reaction Ru(CH3)Cp(CO)2* → Ru(CH2)Cp(CO)2* + H* on Ru(0001) precovered with 10.1 O per nm², surface cell area 1.59 nm²; rev-vdW-DF2 (remark: this method missed its lab check on clean surfaces' barriers; the clean surface was searched harder than the layer; it binds differently on the clean surface); ETS(covered) − ETS(clean), both relative to the gas phase: 2.79 eV
reaction Ir(C2H4)2(Cp)* → Ir(C2H4)2* + (Cp)* on Ir(111) precovered with 5.6 NH per nm², surface cell area 1.61 nm²; rev-vdW-DF2 (remark: this method missed its lab check on clean surfaces' barriers; counts from the reactant's rearranged layer; the search may have missed a lower arrangement of the layer; a lower path, on which other bonds change too, may exist; the clean surface's value is doubtful; the saddle is mainly another motion than the bond's breaking; it binds differently on the clean surface); ETS(covered) − ETS(clean), both relative to the gas phase: 1.41 eV
surface step CH₃OH* → CH₃* + OH* on Mo (321) precovered by 1.2 C6H5C2H5 per nm², 1.67 nm² cell, PhEt: ethylbenzene; RPBE//rev-vdW-DF2 (remark: the clean surface's cell may differ in width); ETS(covered) − ETS(clean), both relative to the gas phase: 0.41 eV
dissociation of adsorbed SiH₃Cl into SiH₃* and Cl* on the Co/Si-terminated (100) surface of CoSi at a Cp precoverage of 1.9 nm⁻², surface cell area 1.56 nm²; RPBE//rev-vdW-DF2 (remark: the barrier may be too high, as the path starts above the reactants' lowest state; the clean surface's value is doubtful; the clean surface's cell may differ in width); ETS(covered) − ETS(clean), both relative to the gas phase: 0.23 eV
the reaction BH3* → BH2* + H* on Rh(211) precovered with 1.7 hfac per nm², 1.78 nm² cell, hfac: hexafluoroacetylacetonate; RPBE//rev-vdW-DF2 (remark: the layer has a lower arrangement that the search missed; the search may have missed a lower arrangement of the layer; the clean surface's cell may differ in width); ETS(covered) − ETS(clean), both relative to the gas phase: 0.18 eV